Calculated properties

HSE06 ΔSCF on r2SCAN geometries run on non-crystalline In–Ga–Zn oxide with [In]:[Ga]:[Zn] = 1:1:2, O atom (neighbours Ga at 1.85 Å (which has 4 O), Zn at 1.98 Å (3 O), Zn at 2.01 Å (4 O), Zn at 2.29 Å (4 O); 2.66 Å from the defect) at an O vacancy holding one H (charge -1; as H on metal; the missing O was bonded to 1 In and 2 Zn; nearest metals Zn at 1.6 Å, Zn at 1.9 Å, In at 2.0 Å, Zn at 3.0 Å and Zn at 3.1 Å) (remark: not checked against measurements; a learned potential made the glass; it may ionize in a larger cell; metals trap two of the electrons, and in HSE06 such forms are almost never as stable as charge +1; without the cell's charged background, about 0.2 eV higher per unit of positive charge) finished: core-level O 1s binding-energy shift (relative to its element's mean in the defect-free film) = -0.09 eV
PBEsol ΔSCF on HSE06 geometries run on amorphous HfO2/amorphous SiO2 heterostructure, O atom (bonded to 2 Si at 1.63 Å with an angle of 129°; 6.0 Å into the amorphous SiO2 from the interface) in a stack (remark: atoms' shifts narrowly missed their lab check; one small model of the interface; includes this model's interface dipole) finished: core-level O 1s binding-energy shift (relative to the mean line inside the amorphous HfO2) = 1.60 eV, initial-state part of the O 1s shift (relative to the mean line inside the amorphous HfO2) = 0.07 eV, final-state (screening) part of the O 1s shift (relative to the mean line inside the amorphous HfO2) = 1.53 eV
r2SCAN ΔSCF run on non-crystalline In–Ga–Zn oxide with [In]:[Ga]:[Zn] = 10:1:1, O atom (of those within 4 Å) whose 1s level changes most at an O vacancy (charge 0) (remark: not checked against measurements; a learned potential made the glass; most sites may ionize in a larger cell; some sites include a lasting rearrangement of the glass) finished: core-level O 1s binding-energy shift (relative to its element's mean in the defect-free film, mean over 14 sites) = 0.09 eV, core-level O 1s binding-energy shift (relative to its element's mean in the defect-free film, lowest of 14 sites) = -0.57 eV, core-level O 1s binding-energy shift (relative to its element's mean in the defect-free film, highest of 14 sites) = 0.55 eV, scatter (1σ) of the core-level O 1s binding-energy shift (over 14 sites) = 0.40 eV, core-level O 1s binding-energy shift (relative to its element's mean in the defect-free film, mean over the 3 sites where it's bonded to 2 In and 1 Ga) = 0.37 eV, core-level O 1s binding-energy shift (relative to its element's mean in the defect-free film, mean over the 5 sites where it's bonded to 4 In) = 0.02 eV
r2SCAN ΔSCF run on non-crystalline In–Ga–Zn oxide with [In]:[Ga]:[Zn] = 2:2:1, O atom (of a hydroxyl; neighbours Zn at 1.92 Å (which has 4 O), In at 2.06 Å (5 O); H at 0.991 Å; 0.99 Å from the defect) at interstitial H (charge -1; as a hydroxyl; nearest metals Zn at 2.4 Å, Ga at 2.5 Å, In at 2.5 Å, In at 3.0 Å and Ga at 3.2 Å) (remark: a learned potential made the glass; it may ionize in a larger cell; metals trap two of the electrons, and in HSE06 such forms are almost never as stable as charge +1; without the cell's charged background, about 0.2 eV higher per unit of positive charge) finished: core-level O 1s binding-energy shift (relative to its element's mean in the defect-free film) = 0.88 eV
r2SCAN ΔSCF on HSE06 geometries run on HfO2 on InP(001) with In termination, O atom (bonded to 4 Hf at 2.17 to 2.28 Å; 1.7 Å into the amorphous HfO2 from the interface) in a stack (remark: atoms' shifts narrowly missed their lab check; one small model of the interface) finished: core-level O 1s binding-energy shift (relative to the mean line inside the amorphous HfO2) = -0.06 eV
PBEsol ΔSCF on r2SCAN+rVV10 geometries run on fluorinated monoclinic HfO2(-111), with 18.3 F per nm², O atom (bonded to H and C, and to Hf of the surface; donating an H bond to F) of intact adsorbed iPrOH, coverage 0.76 per nm² (remark: not checked against measurements; the surface is metastable, as it has a lower form; a bond of the surface opens) finished: core-level O 1s binding-energy shift (relative to O bonded to H and C in gaseous iPrOH) = 0.94 eV
HSE06 ΔSCF on r2SCAN geometries run on low-density a-InGaZnO4 (ρ = 4.75 g/cm³), O atom (neighbours Ga at 1.82 Å (which has 4 O), In at 2.10 Å (4 O), In at 2.23 Å (5 O); 3.16 Å from the defect) at an O vacancy (charge +2; the missing O was bonded to 1 In and 2 Zn; nearest metals In at 2.3 Å, Zn at 2.5 Å, Zn at 2.8 Å, Ga at 3.2 Å and Ga at 3.4 Å) (remark: not checked against measurements; a learned potential made the glass; without the cell's charged background, about 0.2 eV higher per unit of positive charge) finished: core-level O 1s binding-energy shift (relative to its element's mean in the defect-free film) = 0.56 eV
HSE06 ΔSCF on r2SCAN geometries run on non-crystalline In–Ga–Zn oxide with [In]:[Ga]:[Zn] = 3:1:2, O atom (neighbours Zn at 1.87 Å (which has 4 O), Ga at 1.97 Å (5 O), In at 2.13 Å (6 O), In at 2.34 Å (7 O)), defect-free, quenched sample 6 (remark: not checked against measurements; a learned potential made the glass) finished: core-level O 1s binding-energy shift (relative to its element's mean in the defect-free film) = 0.19 eV
HSE06 ΔSCF run on Al-doped HfO2/SiO2 on Si(001), O atom (bonded to 2 Si at 1.63 to 1.65 Å with an angle of 147°; 1.6 Å from the defect's centre; 0.1 Å into the Si from the Si/SiO2 interface at the channel's upper face) at a Si dangling bond (backed by two Si and one O) (charge 0; spin moment 1 μB; 0.6 Å into the Si from the Si/SiO2 interface at the channel's upper face) in a stack (remark: atoms' shifts narrowly missed their lab check; one small model of the interface; the mean of any spin-split line) finished: core-level O 1s binding-energy shift (relative to the same atom without the defect) = -0.07 eV
r2SCAN ΔSCF run on amorphous Ga-Zn oxide (Ga:Zn = 1:2), O atom (neighbours Ga at 1.81 Å (which has 4 O), Zn at 1.97 Å (4 O), Zn at 2.00 Å (4 O); 2.54 Å from the defect) at interstitial H (charge -1; as H on metal; nearest metals Ga at 1.5 Å, Zn at 2.2 Å, Zn at 2.3 Å, Zn at 2.9 Å and Zn at 3.4 Å) (remark: not checked against measurements; a learned potential made the glass; usually not the lowest form at this charge; without the cell's charged background, about 0.2 eV higher per unit of positive charge) finished: core-level O 1s binding-energy shift (relative to its element's mean in the defect-free film) = -0.18 eV
HSE06 ΔSCF on r2SCAN geometries run on β-Si3N4, Al_{Si}–O_{N} pair, charge 0, on the N site with 3 Si at 1.73 Å, atom: O with 2 Si at 1.74 Å and 1 Al at 1.89 Å, part of the defect (remark: such values missed their lab check) finished: core-level O 1s binding-energy shift (relative to O on N's site at charge +1) = -0.97 eV
HSE06 ΔSCF run on amorphous HfO2 on amorphous In3GaZn2O8, O atom (bonded to 4 Hf at 2.03 to 2.32 Å; 2.5 Å from the defect's centre; 3.3 Å into the amorphous HfO2 from the interface) at an O vacancy (charge 0; 4.4 Å into the amorphous HfO2 from the interface) in a stack (remark: atoms' shifts narrowly missed their lab check; one small model of the interface) finished: core-level O 1s binding-energy shift (relative to the same atom without the defect) = 0.03 eV